With transition-state theory on optB88-vdW//r²SCAN+rVV10, we obtain for the reaction O-H* + HfCl4 → O-HfCl3* + HCl at a full inhibitor layer of (dimethylamino)dimethyl(3,3,3-trifluoropropyl)silane (bound by SiMe2(C2H4CF3)(NMe2) + H* → SiC5H10F3* + C2H7N; 2.1 per nm²) on amorphous SiO2 with 4.1 OH per nm² (1.45 nm² cell, gas at 10 Pa) (remark: not checked against measurements; one patch of a glass that a learned potential made; the slab has a lower form; with estimated vibrations) a log10(r_net / s⁻¹) per site at 150 °C, competing reactions neglected of -1.1, a log10(r_net / s⁻¹) per site at 250 °C, competing reactions neglected of -1.0 and a log10(r_net / s⁻¹) per site at 350 °C, competing reactions neglected of -0.8. With transition-state theory on rev-vdW-DF2//r²SCAN+rVV10, we obtain for the reaction Ru(EtCp)2 → C14H17Ru* + H* (by C-H scission, on the surface's metal atoms; Ru(EtCp)2 = bis(ethylcyclopentadienyl)ruthenium) at a full inhibitor layer of 2,2,6,6-tetramethyl-3,5-heptanedione (enol) (bound by Hthd → C11H19O2* + ½ H2; 1.7 per nm²), less one molecule per cell, on TiN(100) (clean surface) (1.78 nm² cell, gas at 10 Pa) (remark: not checked against measurements; a higher saddle may lie on the way; no saddle was found; the products lie above the transition state; with estimated vibrations) a lg of the reactive collision probability at the surface at 250 °C of -4.7. With transition-state theory on HSE06-D3(BJ)//r²SCAN+rVV10, we obtain for the reaction N-H* + HfCl4 → N-HfCl3* + HCl at a full inhibitor layer of octylphosphonic acid (bound by OctPO3H2 + NH2* → PC8H18O3* + NH3; 4.3 per nm²), less one molecule per cell, on amorphous Si3N4, surface groups: 4.3 NH2/nm² + 4.3 NH/nm² (1.16 nm² cell, gas at 10 Pa) (remark: not checked against measurements; its edge-sharing tetrahedra may be unusually reactive; one patch of a glass that a learned potential made; the reference layer relaxed to a lower form; the slab has a lower form; with estimated vibrations) a log10(r_net / s⁻¹) per site at 150 °C, competing reactions neglected of -12.2, a log10(r_net / s⁻¹) per site at 250 °C, competing reactions neglected of -10.2 and a log10(r_net / s⁻¹) per site at 350 °C, competing reactions neglected of -8.8. Calculations on the reaction Mo(CO)6 → Mo(CO)5* + CO* at a full inhibitor layer of (dimethylamino)dimethyl(octyl)silane (bound by SiMe2(nOct)(NMe2) → SiC11H26N* + CH3*; 1.3 per nm²) on bare W(110) (1.48 nm² cell, gas at 10 Pa) with transition-state theory on rev-vdW-DF2//r²SCAN+rVV10 (remark: not checked against measurements; from a constrained structure, not a true saddle; the inhibitors move aside, over an unknown barrier; the rate leaves out the wait in a deeper state, so may be far too fast; the top may be a constrained point on the way into the layer; with estimated vibrations) yield a log10(r_net / s⁻¹) per site at 150 °C, competing reactions neglected of -3.0, a log10(r_net / s⁻¹) per site at 250 °C, competing reactions neglected of -2.5 and a log10(r_net / s⁻¹) per site at 350 °C, competing reactions neglected of -2.2. With transition-state theory on ωB97M-V//r²SCAN+rVV10, we obtain for the reaction O-H* + RuCp2 → O-Ru(C5H5)* + CpH (RuCp2 = bis(cyclopentadienyl)ruthenium) on amorphous Si2N2O with 1.7 NH2, 3.4 OH and 3.4 NH per nm² (1.18 nm² cell, gas at 10 Pa) (remark: not checked against measurements; its edge-sharing tetrahedra may be unusually reactive; one patch of a glass that a learned potential made; the slab has a lower form) a k_B T² d ln k_des/dT for the gaseous product at 250 °C of 1.39 eV and a log10 k_des (k_des in s⁻¹) for the gaseous product at 250 °C of 5.5. Calculations on the reaction Hf(MeCp)2Me(OMe) → Hf(MeCp)2(OMe)* + Me* (Hf(MeCp)2Me(OMe) = methoxo(methyl)bis(methylcyclopentadienyl)hafnium) on clean C54-TiSi2(001) (1.57 nm² cell) with rev-vdW-DF2//r²SCAN+rVV10 (remark: r2SCAN+rVV10 missed its lab check on barriers; the saddle may be that of another motion; the slab has a lower form) yield an E_TS − E(separated reactants) of -1.40 eV. With r²SCAN+rVV10, we obtain for the reaction RuO4 → RuO3(Cl)* + O* (insertion of its Ru=O into the surface's bond to Cl, with what it took from the surface in brackets, in which further bonds part too) on Cl(0.5 ML, fourfold hollow)/Cu(100) in a c(2×2) structure (1.01 nm² cell) (remark: this method missed its lab check on barriers; a higher saddle may lie on the way; the saddle may be that of another motion) an activation barrier from the adsorbed state of 0.79 eV and an E_TS − E(separated reactants) of 0.43 eV. Calculations on H2O adsorbed on a full inhibitor layer of butylphosphonic acid (bound by BuPO3H2 + OH* → PC4H10O3* + H2O; 3.4 per nm²) on amorphous MoO3 with 4.1 OH per nm² (a model of molybdenum's native oxide) (1.46 nm² cell) with rev-vdW-DF2//r²SCAN+rVV10 (remark: r2SCAN+rVV10 missed its lab check on layers' densities and losses; one patch of a glass that a learned potential made) yield an energy of molecular adsorption, with negative values meaning bound of -0.42 eV. With r²SCAN+rVV10, we obtain for MoCl5 adsorbed on a full inhibitor layer of hexanethiol (bound by HexSH → C6H13S* + ½ H2; 5.9 per nm²), less one molecule per cell, on bare Mo(110) surface (1.54 nm² cell) (remark: it binds more strongly between the inhibitors; the adsorbed precursor is ionized, so this holds only at about one per cell; the reference layer relaxed to a lower form) a minimum Cl(molecule)–H(inhibitor) distance of 2.79 Å, a height of the precursor's Mo relative to the undisturbed layer's topmost non-H atom of 2.2 Å and a q_Bader of the adsorbed molecule of -0.66 e. With optB88-vdW//r²SCAN+rVV10, we obtain for the reaction HfCl4 → HfCl4* (between the inhibitors) at a full inhibitor layer of (dimethylamino)trimethylsilane (bound by SiMe3(NMe2) → SiC5H14N* + ½ H2; 2.2 per nm²) on bare Ru(10-10) surface (0.92 nm² cell) (remark: not checked against measurements; its electronic state is in doubt; r2SCAN+rVV10's magnetism here may be an artefact; the top may be a constrained point on the way into the layer) an E_TS − E(separated reactants) of -0.48 eV and an activation barrier from the adsorbed state of 0.44 eV. With transition-state theory on r²SCAN+rVV10, we obtain for the reaction MoH2(C5H5)* + H2 → MoH3* + CpH on hydroxylated monoclinic ZrO2(-111), with 4.5 bridging OH per nm², carrying the product of O-H* + MoCp2H2 → O-MoH2(C5H5)* + CpH (1.33 nm² cell, gas at 10 Pa) (remark: not checked against measurements; the saddle covers only part of the step) a log10(r_net / s⁻¹) per site at 150 °C, competing reactions neglected of -12.9, a log10(r_net / s⁻¹) per site at 250 °C, competing reactions neglected of -9.1, a log10(r_net / s⁻¹) per site at 350 °C, competing reactions neglected of -6.5 and a log10(r_net / s⁻¹) per site at 450 °C, competing reactions neglected of -4.6. Calculations on the reaction Si(nPr)(OMe)3 → C6H15O3Si* + H* (by C-H scission, with the H going to the surface's N; Si(nPr)(OMe)3 = trimethoxy(propyl)silane) on bare cubic TaN(100), distorted (1.54 nm² cell, gas at 10 Pa) with transition-state theory on optB88-vdW//r²SCAN+rVV10 (remark: r2SCAN+rVV10 missed its lab check on sticking probabilities; a structure isn't fully relaxed; its electronic state is in doubt; the ideal slab's distortion is peculiar to this cell; with estimated vibrations) yield a lg(k/s⁻¹) for the reaction starting from the adsorbed state, 250 °C of -3.4.